DFT results

1. Fe2TaO5 in P-1: r2SCAN+U mean atomic volume 11 Å3/atom
2. Sc$_{6}$N$_{7}$ in P-3m1, no. 164: r²SCAN mean atomic volume 11 Å3/atom